Computed values

| Formula | Case | Theory | Remark | Result |
|---|---|---|---|---|
| a shorted capacitor of tetragonal (P4mm) PbZr0.5Ti0.5O3 (001) between MoO2-ended SrMoO3(001) electrodes | 17 cation planes thick, ending in PbO, ordered alloy, cubic perovskite SrMoO3 strained to fit the film, abrupt single-domain model, at the interface that the polarization points toward | r²SCAN+rVV10 | not checked against measurements | distance from the film's outermost cations to the electrode's first plane 1.75 Å; buckling of the electrode's first plane 0.06 Å; Bader charge of the nearer half of the electrode -1.94 e/nm²; mean Bader charge of the film's outermost O -1.26 e; greatest height of the film's O beyond its outermost cations -0.29 Å |
| short-circuited WN(0001)/Pca2_1-ZrO2(111)/WN(0001) heterostructure with each electrode terminated by its N plane | 6 cation planes thick, NiAs-type WN strained to fit the film, abrupt single-domain model, polarization counted from cubic fluorite, at the interface that the polarization points away from | r²SCAN+rVV10 | not checked against measurements; an electrode reconstructed | distance from the film's outermost cations to the electrode's first plane 2.62 Å; buckling of the electrode's first plane 0.12 Å; Bader charge of the nearer half of the electrode -1.73 e/nm²; mean Bader charge of the film's outermost O -1.12 e; greatest height of the film's O beyond its outermost cations 1.26 Å |
| Ir(111)/wz-Al0.67Sc0.33N(0001)/Ir(111) heterostructure under short-circuit conditions | 8 cation planes thick, ordered alloy with zigzag chains of the rarer cation, fcc Ir strained to fit the film, abrupt single-domain model, at the interface that the polarization points away from | r²SCAN+rVV10 | not checked against measurements | distance from the film's outermost cations to the electrode's first plane 2.52 Å; buckling of the electrode's first plane 0.10 Å; Bader charge of the nearer half of the electrode 1.21 e/nm²; mean Bader charge of the film's outermost N -1.85 e; greatest height of the film's N beyond its outermost cations 0.68 Å |
| a shorted capacitor of wurtzite AlN (0001) between VN(110) electrodes | 8 cation planes thick, rock-salt VN strained to fit the film, abrupt single-domain model, at the interface that the polarization points away from | r²SCAN+rVV10 | not checked against measurements; the electrode is strained by up to 7.3%; an electrode reconstructed | distance from the film's outermost cations to the electrode's first plane 2.76 Å; buckling of the electrode's first plane 1.26 Å; Bader charge of the nearer half of the electrode 3.88 e/nm²; mean Bader charge of the film's outermost N -2.20 e; greatest height of the film's N beyond its outermost cations 0.79 Å |
| tetragonal BaTiO3(001) film (space group P4mm) between two short-circuited RuO2-terminated SrRuO3(001) electrodes | 17 cation planes thick, ending in BaO, cubic perovskite SrRuO3 strained to fit the film, abrupt single-domain model, with Sr in place of all the outermost cations at its top interface, polarized toward the top interface, at the interface that the polarization points away from | r²SCAN+rVV10 | not checked against measurements | distance from the film's outermost cations to the electrode's first plane 2.06 Å; buckling of the electrode's first plane 0.09 Å; Bader charge of the nearer half of the electrode -1.12 e/nm²; mean Bader charge of the film's outermost O -1.17 e; greatest height of the film's O beyond its outermost cations 0.03 Å |
| short-circuited ZrN(111)/Pca2_1-ZrO2(001)/ZrN(111) heterostructure with each electrode terminated by its Zr plane | 8 cation planes thick, rock-salt ZrN strained to fit the film, abrupt single-domain model, polarization counted from cubic fluorite, at the interface that the polarization points toward | r²SCAN+rVV10 | not checked against measurements; the electrode is strained by up to 6.2%; the film reconstructed here | distance from the film's outermost cations to the electrode's first plane 2.77 Å; buckling of the electrode's first plane 0.21 Å; Bader charge of the nearer half of the electrode 5.48 e/nm²; mean Bader charge of the film's outermost O -1.41 e; greatest height of the film's O beyond its outermost cations 1.46 Å |
| a shorted capacitor of polar (Pca21) Hf0.5Zr0.5O2 (001) between CoAl(110) electrodes | 8 cation planes thick, ordered alloy, CsCl-type CoAl strained to fit the film, abrupt single-domain model, polarization counted from cubic fluorite, at the interface that the polarization points toward | r²SCAN+rVV10 | not checked against measurements; the electrode is strained by up to 6.9%; the film reconstructed here | distance from the film's outermost cations to the electrode's first plane 2.44 Å; buckling of the electrode's first plane 1.03 Å; Bader charge of the nearer half of the electrode -1.09 e/nm²; mean Bader charge of the film's outermost O -1.33 e; greatest height of the film's O beyond its outermost cations 0.47 Å |
| Pt(001)/P4mm-PbTiO3(001)/Pt(001) junction in short circuit | 17 cation planes thick, ending in TiO2, at -1% biaxial strain, fcc Pt strained to fit the film, abrupt single-domain model, at the interface that the polarization points toward | r²SCAN+rVV10 | not checked against measurements | distance from the film's outermost cations to the electrode's first plane 2.11 Å; buckling of the electrode's first plane 0.00 Å; Bader charge of the nearer half of the electrode -2.48 e/nm²; mean Bader charge of the film's outermost O -1.19 e; greatest height of the film's O beyond its outermost cations -0.49 Å |